[PET-OMAD-S+D3(BJ) (machine-learned potential)] Ga5PAs3Sb [Cm]: arithmetic mean of the Voigt and Reuss shear moduli = 37.16 GPa, E_Hill = 94.42 GPa, νH = 0.270, empirically predicted hardness HV = 5.612 GPa, longitudinal wave speed cL in a polycrystal = 4.688 km/s, polycrystalline transverse sound velocity = 2.630 km/s
[PET-OMat-S+D3(BJ) (machine-learned potential)] NaLiAg4Cl6 [Cmmm]: arithmetic mean of the Voigt and Reuss shear moduli = 10.90 GPa, E_Hill = 30.16 GPa, highest Γ-point phonon frequency of the simulation cell = 225.7 cm^-1, energy of mixing ΔE_mix (reference states: NaAg2Cl3 and LiAg2Cl3, both in space group I4/mmm) = 0.937 meV per atom, νH = 0.384, longitudinal wave speed cL in a polycrystal = 3.555 km/s
[PET-OMAD-S (machine-learned potential)] ordered Hf0.5Ti0.5Ag [P4mm]: arithmetic mean of the Voigt and Reuss shear moduli = 53.60 GPa, E_Hill = 140.3 GPa, stiffness matrix element C11 = 159.3 GPa, stiffness matrix element C12 = 117.4 GPa, stiffness matrix element C13 = 97.01 GPa, stiffness matrix element C33 = 159.1 GPa
[PET-OMat-S (machine-learned potential)] Cd3Zn3S4Se2 [Cm]: arithmetic mean of the Voigt and Reuss shear moduli = 22.39 GPa, E_Hill = 59.17 GPa, νH = 0.321, longitudinal wave speed cL in a polycrystal = 4.254 km/s, polycrystalline transverse sound velocity = 2.183 km/s, Debye temperature from elastic constants = 251.9 K
[MACE-MPA-0 (machine-learned potential)] SrPdZnSn2 [P4/nmm]: arithmetic mean of the Voigt and Reuss shear moduli = 17.04 GPa, E_Hill = 46.23 GPa, stiffness matrix element C11 = 75.49 GPa, stiffness matrix element C12 = 33.06 GPa, stiffness matrix element C13 = 47.48 GPa, stiffness matrix element C33 = 81.26 GPa
[AM05] Ta2O5 [C2/m] (remark: doubtful: it relaxed to a cell whose proportions differ from the given one's by over 8%): arithmetic mean of the Voigt and Reuss shear moduli = 29.66 GPa, E_Hill = 78.88 GPa, νH = 0.330, longitudinal wave speed cL in a polycrystal = 4.351 km/s, polycrystalline transverse sound velocity = 2.193 km/s, Debye temperature from elastic constants = 284.7 K; vs measured: Ta2O5 (phase not stated): shear modulus 58 GPa (effective C44 of textured sputtered film, surface acoustic waves), Young's modulus 116 GPa (film, ion-beam sputtered, 150 nm on fused silica, nanoindentation continuous stiffness), Poisson's ratio 0.23 (deposited film), longitudinal speed of sound 4.8 km/s (textured polycrystalline sputtered film), transverse speed of sound 2.6 km/s (textured polycrystalline sputtered film)
[PET-OMat-S (machine-learned potential)] FeNi4Pt4 [I4/mmm]: arithmetic mean of the Voigt and Reuss shear moduli = 89.29 GPa, E_Hill = 232.8 GPa, stiffness matrix element C11 = 332.5 GPa, stiffness matrix element C12 = 107.5 GPa, stiffness matrix element C13 = 155.1 GPa, stiffness matrix element C33 = 275.0 GPa
[MACE-MPA-0+D3(BJ) (machine-learned potential)] Sr4MgZnSbAs3 [Cm]: arithmetic mean of the Voigt and Reuss shear moduli = 22.51 GPa, E_Hill = 57.53 GPa, highest Γ-point phonon frequency of the simulation cell = 269.0 cm^-1, energy of mixing ΔE_mix (reference states: Sr4MgZnSb4 and Sr4MgZnAs4, both in space group Cm) = 12.14 meV per atom, νH = 0.278, longitudinal wave speed cL in a polycrystal = 3.977 km/s
[PET-OMat-S (machine-learned potential)] MnFeNi2 [Pmmm] (remark: not the ground state; doubtful: it relaxed to a cell whose proportions differ from the given one's by over 8%): arithmetic mean of the Voigt and Reuss shear moduli = 60.13 GPa, E_Hill = 156.1 GPa, νH = 0.298, longitudinal wave speed cL in a polycrystal = 5.085 km/s, polycrystalline transverse sound velocity = 2.727 km/s, Debye temperature from elastic constants = 399.2 K
[r²SCAN] Ba3As2Sb [P-62m]: arithmetic mean of the Voigt and Reuss shear moduli = 15.83 GPa, E_Hill = 41.06 GPa, stiffness matrix element C11 = 55.33 GPa, stiffness matrix element C12 = 28.52 GPa, stiffness matrix element C13 = 21.25 GPa, stiffness matrix element C33 = 51.50 GPa
[MACE-MPA-0 (machine-learned potential)] Co2Cu2Al [R-3m]: arithmetic mean of the Voigt and Reuss shear moduli = 51.75 GPa, E_Hill = 137.7 GPa, stiffness matrix element C11 = 231.0 GPa, stiffness matrix element C12 = 103.3 GPa, stiffness matrix element C13 = 71.25 GPa, stiffness matrix element C33 = 263.8 GPa
[PET-OMat-S (machine-learned potential)] CaMgLa4Zn6 [I4/mmm]: arithmetic mean of the Voigt and Reuss shear moduli = 18.09 GPa, E_Hill = 47.18 GPa, highest Γ-point phonon frequency of the simulation cell = 185.3 cm^-1, energy of mixing ΔE_mix (reference states: CaLa2Zn3 and MgLa2Zn3, both in space group P4/mmm) = -4.564 meV per atom, νH = 0.304, longitudinal wave speed cL in a polycrystal = 3.397 km/s
[PET-OMat-S (machine-learned potential)] HfVW2O10 [Cm]: arithmetic mean of the Voigt and Reuss shear moduli = 64.62 GPa, E_Hill = 172.1 GPa, highest Γ-point phonon frequency of the simulation cell = 981.7 cm^-1, νH = 0.332, longitudinal wave speed cL in a polycrystal = 6.325 km/s, polycrystalline transverse sound velocity = 3.173 km/s
[PET-OMat-S (machine-learned potential)] MgLaSn [Fmmm]: arithmetic mean of the Voigt and Reuss shear moduli = 32.55 GPa, E_Hill = 80.11 GPa, stiffness matrix element C11 = 88.16 GPa, stiffness matrix element C12 = 46.74 GPa, stiffness matrix element C13 = 18.97 GPa, stiffness matrix element C33 = 101.3 GPa
[SevenNet-0 (machine-learned potential)] MgZr3 [Fmmm]: arithmetic mean of the Voigt and Reuss shear moduli = 13.07 GPa, E_Hill = 37.44 GPa, νH = 0.433, longitudinal wave speed cL in a polycrystal = 4.480 km/s, polycrystalline transverse sound velocity = 1.544 km/s, Debye temperature from elastic constants = 185.0 K
[PET-OMat-S (machine-learned potential)] FePt2Ni2 [R3m]: arithmetic mean of the Voigt and Reuss shear moduli = 86.28 GPa, E_Hill = 226.7 GPa, stiffness matrix element C11 = 342.3 GPa, stiffness matrix element C12 = 147.7 GPa, stiffness matrix element C13 = 123.9 GPa, stiffness matrix element C33 = 348.9 GPa
[SevenNet-0 (machine-learned potential)] Mg2MnCdS2Te2 [Cm]: arithmetic mean of the Voigt and Reuss shear moduli = 12.00 GPa, E_Hill = 32.93 GPa, highest Γ-point phonon frequency of the simulation cell = 312.6 cm^-1, energy of mixing ΔE_mix (reference states: MgCdSTe and MgMnSTe, both in space group Pmc21) = -3.642 meV per atom, νH = 0.372, longitudinal wave speed cL in a polycrystal = 3.883 km/s
[PET-OMat-S (machine-learned potential)] Ca2Li8As3P [Pm]: arithmetic mean of the Voigt and Reuss shear moduli = 34.63 GPa, E_Hill = 80.72 GPa, highest Γ-point phonon frequency of the simulation cell = 470.6 cm^-1, energy of mixing ΔE_mix (reference states: CaLi4P2 and CaLi4As2, both in space group R-3m) = 1.980 meV per atom, νH = 0.166, longitudinal wave speed cL in a polycrystal = 5.742 km/s
[rigid-ion Morse (force field)] Ba2ZrSnO6 [Fm-3m]: arithmetic mean of the Voigt and Reuss shear moduli = 96.30 GPa, E_Hill = 242.0 GPa, νH = 0.256, longitudinal wave speed cL in a polycrystal = 6.625 km/s, polycrystalline transverse sound velocity = 3.792 km/s, Debye temperature from elastic constants = 515.6 K
[PET-MAD-S 1.6+D3(BJ) (machine-learned potential)] ordered MoS1.2Se0.8 [Cm]: arithmetic mean of the Voigt and Reuss shear moduli = 32.61 GPa, E_Hill = 78.90 GPa, νH = 0.210
[PET-OMat-S (machine-learned potential)] Ru5Ni3Ir3Co [Imm2]: arithmetic mean of the Voigt and Reuss shear moduli = 129.1 GPa, E_Hill = 331.9 GPa, highest Γ-point phonon frequency of the simulation cell = 241.4 cm^-1, energy of mixing ΔE_mix (reference states: Ru5Ir6Co and Ru5Ni6Co, both in space group Immm) = -4.972 meV per atom, νH = 0.286, longitudinal wave speed cL in a polycrystal = 5.551 km/s
[rVV10] In5Ga3Te2Se6 [Cm]: arithmetic mean of the Voigt and Reuss shear moduli = 13.51 GPa, E_Hill = 34.72 GPa, νH = 0.285
[PET-OMat-S (machine-learned potential)] AuSn2Sb [R-3m]: arithmetic mean of the Voigt and Reuss shear moduli = 25.82 GPa, E_Hill = 67.07 GPa, stiffness matrix element C11 = 91.00 GPa, stiffness matrix element C12 = 38.91 GPa, stiffness matrix element C13 = 40.68 GPa, stiffness matrix element C33 = 78.46 GPa
[EAM (force field)] Co2Pd2Ni3 [Imm2]: arithmetic mean of the Voigt and Reuss shear moduli = 53.63 GPa, E_Hill = 144.7 GPa, νH = 0.349, longitudinal wave speed cL in a polycrystal = 4.857 km/s, polycrystalline transverse sound velocity = 2.341 km/s, Debye temperature from elastic constants = 339.5 K
[SevenNet-0 (machine-learned potential)] La3IrNi2Zn3 [P-62m]: arithmetic mean of the Voigt and Reuss shear moduli = 18.30 GPa, E_Hill = 50.95 GPa, stiffness matrix element C11 = 93.05 GPa, stiffness matrix element C12 = 62.15 GPa, stiffness matrix element C13 = 74.11 GPa, stiffness matrix element C33 = 114.9 GPa
[PET-OMat-S (machine-learned potential)] Ni2AuIn4 [R-3m]: arithmetic mean of the Voigt and Reuss shear moduli = 24.21 GPa, E_Hill = 65.39 GPa, stiffness matrix element C11 = 95.37 GPa, stiffness matrix element C12 = 57.32 GPa, stiffness matrix element C13 = 59.46 GPa, stiffness matrix element C33 = 114.5 GPa
[GAM] ordered InAs0.5Sb0.5 [I-42d]: arithmetic mean of the Voigt and Reuss shear moduli = 21.60 GPa, E_Hill = 53.58 GPa, stiffness matrix element C11 = 54.52 GPa, stiffness matrix element C12 = 24.37 GPa, stiffness matrix element C13 = 24.47 GPa, stiffness matrix element C33 = 53.89 GPa
[SevenNet-l3i5 (machine-learned potential)] NaSrRhF6 [P312]: arithmetic mean of the Voigt and Reuss shear moduli = 21.47 GPa, E_Hill = 56.85 GPa, stiffness matrix element C11 = 82.84 GPa, stiffness matrix element C12 = 43.90 GPa, stiffness matrix element C13 = 43.00 GPa, stiffness matrix element C33 = 63.70 GPa
[MACE-MPA-0 (machine-learned potential)] BaB2GeO6 [R-3]: arithmetic mean of the Voigt and Reuss shear moduli = 49.62 GPa, E_Hill = 128.6 GPa, stiffness matrix element C11 = 256.9 GPa, stiffness matrix element C12 = 71.97 GPa, stiffness matrix element C13 = 72.79 GPa, stiffness matrix element C33 = 100.2 GPa
[PET-OMat-S (machine-learned potential)] Cu2Fe2Co2Sn3Ge [Pmm2]: arithmetic mean of the Voigt and Reuss shear moduli = 62.43 GPa, E_Hill = 156.2 GPa, highest Γ-point phonon frequency of the simulation cell = 281.3 cm^-1, energy of mixing ΔE_mix (reference states: CuFeCoGe2 and CuFeCoSn2, both in space group Pmma) = 19.28 meV per atom, νH = 0.251, longitudinal wave speed cL in a polycrystal = 4.659 km/s
[PET-MAD-S 1.6 (machine-learned potential)] La6In2Al [P-62m]: arithmetic mean of the Voigt and Reuss shear moduli = 15.06 GPa, E_Hill = 40.48 GPa, stiffness matrix element C11 = 63.77 GPa, stiffness matrix element C12 = 39.63 GPa, stiffness matrix element C13 = 32.34 GPa, stiffness matrix element C33 = 55.28 GPa
[PET-OMat-S (machine-learned potential)] Mo2RhNi [Pmmm]: arithmetic mean of the Voigt and Reuss shear moduli = 108.6 GPa, E_Hill = 283.7 GPa, νH = 0.307, longitudinal wave speed cL in a polycrystal = 6.089 km/s, polycrystalline transverse sound velocity = 3.216 km/s, Debye temperature from elastic constants = 444.3 K